Relaxed structures from a DFT study of BH2 adsorbed on Rh(211) precovered with 10.3 B per nm²

They can include metastable forms and reference structures, such as a clean host or a free molecule. Learned potentials proposed many of the starting structures, and made any amorphous part.

A slab (B12H2Rh72), relaxed in rev-vdW-DF2 with the first 36 atoms held:
86
Lattice="10.4379 0 0 -2.0876 10.227 0 0 0 25" pbc="T T F"
Rh 9.394 0.852 6
Rh 7.307 2.557 6
Rh 5.219 4.261 6
Rh 3.131 5.966 6
Rh 1.044 7.67 6
Rh -1.044 9.375 6
Rh 3.479 0 6.778
Rh 1.392 1.704 6.778
Rh -0.696 3.409 6.778
Rh 7.654 5.114 6.778
Rh 5.567 6.818 6.778
Rh 3.479 8.523 6.778
Rh 5.915 0.852 7.556
Rh 3.827 2.557 7.556
Rh 1.74 4.261 7.556
Rh -0.348 5.966 7.556
Rh 8.002 7.67 7.556
Rh 5.915 9.375 7.556
Rh 0 0 8.334
Rh 8.35 1.704 8.334
Rh 6.263 3.409 8.334
Rh 4.175 5.114 8.334
Rh 2.088 6.818 8.334
Rh 0 8.523 8.334
Rh 2.436 0.852 9.112
Rh 0.348 2.557 9.112
Rh 8.698 4.261 9.112
Rh 6.611 5.966 9.112
Rh 4.523 7.67 9.112
Rh 2.436 9.375 9.112
Rh 6.959 0 9.89
Rh 4.871 1.704 9.89
Rh 2.783 3.409 9.89
Rh 0.696 5.114 9.89
Rh -1.392 6.818 9.89
Rh 6.959 8.523 9.89
Rh 9.391 0.854 10.627
Rh 7.285 2.528 10.646
Rh 3.127 5.966 10.632
Rh 1.036 7.664 10.623
Rh -1.05 9.367 10.625
Rh 5.189 4.238 10.652
Rh 1.357 1.677 11.423
Rh 9.712 3.369 11.441
Rh 7.629 5.08 11.42
Rh 5.528 6.777 11.422
Rh 3.457 8.487 11.41
Rh 1.383 10.219 11.447
Rh 5.903 0.856 12.238
Rh 3.831 2.543 12.23
Rh 1.708 4.261 12.227
Rh -0.415 5.894 12.205
Rh 7.941 7.591 12.216
Rh 5.947 9.357 12.206
Rh 0.023 8.55 13.028
Rh 0.042 0.026 13.07
Rh 8.413 1.775 13.081
Rh 6.313 3.49 13.058
Rh 4.224 5.21 13.104
Rh 2.101 6.898 13.072
B 4.283 8.932 13.322
B 1.426 2.524 13.357
B 5.737 7.06 13.446
B -0.589 3.512 13.502
B 7.754 5.241 13.476
Rh 2.456 0.788 13.898
Rh 2.363 9.395 13.933
B 0.284 6.781 14.03
B -1.724 8.468 14.05
B 2.512 5.321 14.252
B 9.057 0.373 14.516
B 6.992 2.205 14.616
B 4.917 3.899 14.6
Rh 4.94 1.805 14.687
Rh 2.796 3.403 14.741
Rh 0.503 4.853 14.694
Rh 8.806 6.527 14.72
Rh 4.162 7.446 14.695
Rh 6.803 8.411 14.681
Rh 7.035 0.092 14.77
Rh 0.081 2.061 14.826
Rh 8.328 3.796 14.9
Rh 6.209 5.583 14.854
B 3.679 0.311 15.579
H 4.474 1.258 16.22
H 1.119 9.961 16.527

A slab (B12H2Rh72), relaxed in rev-vdW-DF2 with the first 36 atoms held:
86
Lattice="10.4379 0 0 -2.0876 10.227 0 0 0 25" pbc="T T F"
Rh 9.394 0.852 6
Rh 7.307 2.557 6
Rh 5.219 4.261 6
Rh 3.131 5.966 6
Rh 1.044 7.67 6
Rh -1.044 9.375 6
Rh 3.479 0 6.778
Rh 1.392 1.704 6.778
Rh -0.696 3.409 6.778
Rh 7.654 5.114 6.778
Rh 5.567 6.818 6.778
Rh 3.479 8.523 6.778
Rh 5.915 0.852 7.556
Rh 3.827 2.557 7.556
Rh 1.74 4.261 7.556
Rh -0.348 5.966 7.556
Rh 8.002 7.67 7.556
Rh 5.915 9.375 7.556
Rh 0 0 8.334
Rh 8.35 1.704 8.334
Rh 6.263 3.409 8.334
Rh 4.175 5.114 8.334
Rh 2.088 6.818 8.334
Rh 0 8.523 8.334
Rh 2.436 0.852 9.112
Rh 0.348 2.557 9.112
Rh 8.698 4.261 9.112
Rh 6.611 5.966 9.112
Rh 4.523 7.67 9.112
Rh 2.436 9.375 9.112
Rh 6.959 0 9.89
Rh 4.871 1.704 9.89
Rh 2.783 3.409 9.89
Rh 0.696 5.114 9.89
Rh -1.392 6.818 9.89
Rh 6.959 8.523 9.89
Rh 9.393 0.849 10.63
Rh 7.287 2.526 10.645
Rh 5.192 4.237 10.646
Rh 3.128 5.965 10.631
Rh 1.036 7.663 10.624
Rh -1.049 9.366 10.625
Rh 1.358 1.676 11.425
Rh 9.712 3.366 11.433
Rh 7.629 5.082 11.415
Rh 5.53 6.781 11.432
Rh 3.457 8.484 11.425
Rh 1.385 10.219 11.448
Rh 5.904 0.854 12.231
Rh 3.83 2.546 12.23
Rh 1.714 4.265 12.215
Rh -0.413 5.89 12.208
Rh 7.941 7.592 12.209
Rh 5.924 9.351 12.214
Rh 0.025 8.553 13.031
Rh 0.046 0.021 13.07
Rh 8.422 1.773 13.079
Rh 6.325 3.486 13.051
Rh 4.228 5.197 13.08
Rh 2.098 6.869 13.07
B 1.477 2.552 13.364
B 4.293 8.781 13.363
B -0.534 3.542 13.484
B 7.765 5.249 13.469
B 5.669 7.009 13.482
Rh 2.466 0.8 13.904
Rh 2.378 9.395 13.905
B 0.281 6.8 14.036
B 8.695 8.455 14.037
B 9.033 0.333 14.477
B 2.685 5.499 14.466
B 7.002 2.209 14.605
B 4.941 3.894 14.605
Rh 7.018 0.069 14.731
Rh 4.949 1.799 14.68
Rh 2.838 3.477 14.731
Rh 0.576 4.896 14.673
Rh 8.81 6.528 14.724
Rh 6.772 8.367 14.672
Rh 0.102 2.078 14.796
Rh 4.106 7.337 14.79
Rh 8.367 3.8 14.871
Rh 6.224 5.551 14.869
B 3.708 0.284 15.568
H 4.491 1.242 16.209
H 1.15 9.934 16.517

A slab (B12H2Rh72), relaxed in rev-vdW-DF2 with the first 36 atoms held:
86
Lattice="10.4379 0 0 -2.0876 10.227 0 0 0 25" pbc="T T F"
Rh 9.394 0.852 6
Rh 7.307 2.557 6
Rh 5.219 4.261 6
Rh 3.131 5.966 6
Rh 1.044 7.67 6
Rh -1.044 9.375 6
Rh 3.479 0 6.778
Rh 1.392 1.704 6.778
Rh -0.696 3.409 6.778
Rh 7.654 5.114 6.778
Rh 5.567 6.818 6.778
Rh 3.479 8.523 6.778
Rh 5.915 0.852 7.556
Rh 3.827 2.557 7.556
Rh 1.74 4.261 7.556
Rh -0.348 5.966 7.556
Rh 8.002 7.67 7.556
Rh 5.915 9.375 7.556
Rh 0 0 8.334
Rh 8.35 1.704 8.334
Rh 6.263 3.409 8.334
Rh 4.175 5.114 8.334
Rh 2.088 6.818 8.334
Rh 0 8.523 8.334
Rh 2.436 0.852 9.112
Rh 0.348 2.557 9.112
Rh 8.698 4.261 9.112
Rh 6.611 5.966 9.112
Rh 4.523 7.67 9.112
Rh 2.436 9.375 9.112
Rh 6.959 0 9.89
Rh 4.871 1.704 9.89
Rh 2.783 3.409 9.89
Rh 0.696 5.114 9.89
Rh -1.392 6.818 9.89
Rh 6.959 8.523 9.89
Rh 9.384 0.849 10.631
Rh 7.292 2.536 10.636
Rh 5.191 4.237 10.646
Rh 3.127 5.962 10.628
Rh 1.03 7.661 10.621
Rh -1.051 9.36 10.624
Rh 1.355 1.668 11.43
Rh 7.625 5.072 11.428
Rh 5.52 6.766 11.397
Rh 3.445 8.476 11.402
Rh 1.384 10.223 11.419
Rh 9.713 3.369 11.455
Rh 5.908 0.901 12.215
Rh 3.838 2.544 12.22
Rh 1.706 4.26 12.221
Rh -0.424 5.897 12.22
Rh 5.974 9.36 12.21
Rh 7.931 7.582 12.296
Rh 0.048 8.569 13.016
Rh 0.04 0.001 13.088
Rh 8.403 1.771 13.108
Rh 6.328 3.504 13.072
Rh 4.221 5.214 13.089
Rh 2.089 6.892 13.087
B 4.206 9.239 13.206
B 1.362 2.525 13.338
B 5.989 7.072 13.367
B -0.596 3.499 13.519
B 7.801 5.249 13.491
Rh 2.464 0.822 13.841
Rh 2.338 9.436 13.915
B 0.268 6.796 14.046
B -1.605 8.472 14.134
B 2.494 5.274 14.196
B 9.075 0.411 14.525
Rh 4.3 7.588 14.492
Rh 4.951 1.802 14.616
B 4.901 3.891 14.583
B 6.98 2.221 14.674
Rh 2.803 3.366 14.711
Rh 0.504 4.849 14.693
Rh 0.089 2.052 14.846
Rh 6.208 5.587 14.826
Rh 8.822 6.519 14.789
Rh 6.871 8.468 14.789
Rh 7.021 0.076 14.853
Rh 8.331 3.793 14.929
B 5.198 8.527 16.145
H 6.587 8.225 16.427
H 4.743 8.525 17.26

A slab (B12H2Rh72), relaxed in rev-vdW-DF2 with the first 36 atoms held:
86
Lattice="10.4379 0 0 -2.0876 10.227 0 0 0 25" pbc="T T F"
Rh 9.394 0.852 6
Rh 7.307 2.557 6
Rh 5.219 4.261 6
Rh 3.131 5.966 6
Rh 1.044 7.67 6
Rh -1.044 9.375 6
Rh 3.479 0 6.778
Rh 1.392 1.704 6.778
Rh -0.696 3.409 6.778
Rh 7.654 5.114 6.778
Rh 5.567 6.818 6.778
Rh 3.479 8.523 6.778
Rh 5.915 0.852 7.556
Rh 3.827 2.557 7.556
Rh 1.74 4.261 7.556
Rh -0.348 5.966 7.556
Rh 8.002 7.67 7.556
Rh 5.915 9.375 7.556
Rh 0 0 8.334
Rh 8.35 1.704 8.334
Rh 6.263 3.409 8.334
Rh 4.175 5.114 8.334
Rh 2.088 6.818 8.334
Rh 0 8.523 8.334
Rh 2.436 0.852 9.112
Rh 0.348 2.557 9.112
Rh 8.698 4.261 9.112
Rh 6.611 5.966 9.112
Rh 4.523 7.67 9.112
Rh 2.436 9.375 9.112
Rh 6.959 0 9.89
Rh 4.871 1.704 9.89
Rh 2.783 3.409 9.89
Rh 0.696 5.114 9.89
Rh -1.392 6.818 9.89
Rh 6.959 8.523 9.89
Rh 9.392 0.846 10.629
Rh 7.292 2.527 10.64
Rh 5.196 4.238 10.643
Rh 3.126 5.961 10.631
Rh 1.034 7.661 10.629
Rh -1.043 9.362 10.627
Rh 1.355 1.663 11.413
Rh 9.713 3.365 11.428
Rh 7.626 5.081 11.422
Rh 3.453 8.491 11.441
Rh 1.391 10.225 11.441
Rh 5.531 6.782 11.452
Rh 5.91 0.862 12.227
Rh 3.834 2.542 12.219
Rh 1.713 4.251 12.214
Rh -0.411 5.889 12.214
Rh 7.951 7.594 12.209
Rh 5.919 9.356 12.214
Rh 0.051 0.016 13.07
Rh 8.439 1.773 13.074
Rh 6.336 3.469 13.058
Rh 4.215 5.168 13.083
Rh 2.105 6.846 13.074
Rh 0.051 8.571 13.052
B 1.481 2.509 13.329
B 4.341 8.651 13.378
B -0.491 3.551 13.472
B 7.772 5.254 13.471
B 5.657 6.97 13.509
Rh 2.45 9.398 13.808
Rh 2.475 0.805 13.972
B 0.29 6.803 14.041
B 8.704 8.453 14.037
B 9.047 0.338 14.482
B 2.714 5.51 14.508
B 7.041 2.215 14.624
B 4.934 3.867 14.578
Rh 7.024 0.068 14.679
Rh 4.959 1.765 14.69
Rh 2.833 3.399 14.746
Rh 0.616 4.902 14.676
Rh 8.822 6.526 14.727
Rh 6.77 8.355 14.657
Rh 0.113 2.084 14.797
Rh 4.096 7.274 14.845
Rh 8.396 3.802 14.862
Rh 6.227 5.517 14.878
B 3.196 1.423 15.821
H 4.588 1.266 16.232
H 2.681 1.149 16.875

A slab (B12H2Rh72), relaxed in rev-vdW-DF2 with the first 36 atoms held:
86
Lattice="10.4379 0 0 -2.0876 10.227 0 0 0 25" pbc="T T F"
Rh 9.394 0.852 6
Rh 7.307 2.557 6
Rh 5.219 4.261 6
Rh 3.131 5.966 6
Rh 1.044 7.67 6
Rh -1.044 9.375 6
Rh 3.479 0 6.778
Rh 1.392 1.704 6.778
Rh -0.696 3.409 6.778
Rh 7.654 5.114 6.778
Rh 5.567 6.818 6.778
Rh 3.479 8.523 6.778
Rh 5.915 0.852 7.556
Rh 3.827 2.557 7.556
Rh 1.74 4.261 7.556
Rh -0.348 5.966 7.556
Rh 8.002 7.67 7.556
Rh 5.915 9.375 7.556
Rh 0 0 8.334
Rh 8.35 1.704 8.334
Rh 6.263 3.409 8.334
Rh 4.175 5.114 8.334
Rh 2.088 6.818 8.334
Rh 0 8.523 8.334
Rh 2.436 0.852 9.112
Rh 0.348 2.557 9.112
Rh 8.698 4.261 9.112
Rh 6.611 5.966 9.112
Rh 4.523 7.67 9.112
Rh 2.436 9.375 9.112
Rh 6.959 0 9.89
Rh 4.871 1.704 9.89
Rh 2.783 3.409 9.89
Rh 0.696 5.114 9.89
Rh -1.392 6.818 9.89
Rh 6.959 8.523 9.89
Rh 9.384 0.85 10.628
Rh 7.29 2.531 10.635
Rh 5.191 4.238 10.639
Rh 3.121 5.967 10.629
Rh 1.031 7.662 10.626
Rh -1.052 9.362 10.626
Rh 1.359 1.671 11.427
Rh 9.712 3.37 11.446
Rh 7.621 5.071 11.428
Rh 5.514 6.763 11.386
Rh 3.453 8.486 11.422
Rh 1.381 10.217 11.426
Rh 5.908 0.879 12.225
Rh 3.839 2.549 12.217
Rh 1.7 4.257 12.221
Rh -0.43 5.895 12.218
Rh 5.967 9.356 12.215
Rh 7.926 7.583 12.277
Rh 6.314 3.509 13.046
Rh 0.034 8.569 13.033
Rh 0.029 0.03 13.077
Rh 8.405 1.791 13.091
Rh 4.214 5.211 13.073
Rh 2.086 6.891 13.078
B 1.337 2.514 13.34
B 5.907 7.142 13.342
B 4.249 9.186 13.284
B -0.614 3.511 13.514
B 7.794 5.302 13.491
Rh 2.468 0.823 13.832
Rh 2.356 9.422 13.919
B 0.276 6.79 14.042
B -1.662 8.512 14.11
B 2.474 5.271 14.182
B 9.074 0.437 14.553
Rh 4.917 1.828 14.599
B 6.961 2.247 14.639
B 4.897 3.903 14.577
Rh 4.261 7.538 14.557
Rh 2.778 3.371 14.702
Rh 0.483 4.854 14.697
Rh 7.028 0.172 14.833
Rh 6.163 5.64 14.847
Rh 8.821 6.562 14.779
Rh 6.844 8.513 14.776
Rh 0.071 2.07 14.856
Rh 8.298 3.828 14.904
B 5.705 7.315 16.138
H 6.634 8.294 16.458
H 5.337 6.909 17.214
